First-principles data

* ZrMgSc2O (#123): r²SCAN volume 17.9 Å³ per atom